Crystal	Space group	Case	Functional	Remark	Result
K2Na2HgAs2	#166	(11-20) facet, slab thickness = 5.3 Å	PET-OMAD-S (machine-learned potential)	-	surface energy 0.23 J/m²
Ni3GeSi	#187	(11-20) facet, slab thickness = 9.5 Å	r2SCAN	-	near-Fermi-level density of states (DOS, window half-width ≈ 0.2 eV) 0.564 states/eV per atom
Ba2CuGe2O7	#113	P on the O site (PO) (next to 2 Ge), 1 out of 28	PBEsol+DMFT	doubtful: the run may have ended in a false, metastable or unconverged electronic or spin state	largest persistent d-electron local moment in the paramagnet 0.955 μ_B; maximum equal-time d-shell moment 0.987 μ_B
SrIn2N2	#194	(11-20) facet, slab thickness = 5.2 Å	r2SCAN	-	workfunction 3.33 eV
BaTiO3	#20	Rb on the Ba site (RbBa) (site 2 of 2), 1 out of 6	AM05	-	net spin magnetic moment per cell 0.999 μ_B; maximum spin magnetic moment on a single atom 0.401 μ_B
LiMgPtSb	#216	neutral Pt-on-Sb antisite defect (PtSb), 32-atom cell, μi = μi(pure element)	r2SCAN	-	defect formation energy -0.29 eV
TlNiGaF6	#149	(11-20) facet, slab thickness = 5.2 Å	PBEsol	-	VBM depth below vacuum 5.55 eV
RhNi5Cu6	#10	(001) facet, slab thickness = 6.1 Å	r2SCAN	-	near-Fermi-level density of states (DOS, window half-width ≈ 0.2 eV) 0.897 states/eV per atom; spin polarisation near the Fermi level -61.98 %; maximum spin magnetic moment on a single atom 0.767 μ_B
In5AlP4Sb2	#25	neutral P-on-In antisite defect (PIn) (next to 2 P and 2 Sb), 24-atom supercell	PBEsol	-	computed gap between the highest occupied and lowest unoccupied levels 0.000 eV
ordered CsMg0.5Cd0.5P	#115	-	HSE06	-	computed largest Eg near the Fermi energy 1.557 eV; computed gap between the highest occupied and lowest unoccupied levels 1.557 eV
GaSeF	#58	2D sheet, 2-layer stack	HSE06+D3	-	electron affinity (EA) 4.40 eV
LaMnFeSi2	I-4m2	neutral Si-on-Mn antisite, 25-atom cell	PBEsol	-	near-Fermi-level density of states (DOS, window half-width ≈ 0.4 eV) 0.777 states/eV per atom; spin polarisation near the Fermi level -18.08 %; net spin magnetic moment per cell 9.664 μ_B; maximum spin magnetic moment on a single atom 1.934 μ_B
LaTeO4F	#12	-	HSE06	-	a-axis length 9.858 Å; unit-cell edge length b 7.670 Å; lattice parameter c 7.266 Å
AlSCl	#11	neutral Cl interstitial (Cl_i), 48-atom supercell	r²SCAN+D3(BJ)-ATM	doubtful	computed largest Eg near the Fermi energy 3.911 eV; computed gap between the highest occupied and lowest unoccupied levels 0.000 eV
ThPtAl	#157	neutral Th vacancy (VTh), 54-atom cell, μi = μi(pure element)	MS-PBEl	doubtful: it includes the strain energy of another functional's geometry	defect formation energy 3.63 eV
Ti4WGe3	I4/mcm	-	PET-OMAD-S (machine-learned potential)	-	elastic tensor component C44 32.30 GPa; VRH Poisson's ratio 0.317; polycrystalline longitudinal elastic wave velocity vl 5.433 km s⁻¹; transverse elastic wave velocity in the polycrystal 2.814 km s⁻¹; elastic-constant Debye temperature TD 377.4 K